Computed values

crystal; system; method; remark; surface energy [J/m²]
(100) surface of antipolar orthorhombic (Pbca) HfO2; long axis a, bare, lowest termination found; r2SCAN+rVV10; not checked against measurements; 2.24
(010) surface of non-polar orthorhombic (Pbcn) Hf0.5Zr0.5O2; bare, lowest termination found; r2SCAN+rVV10; not checked against measurements; 1.63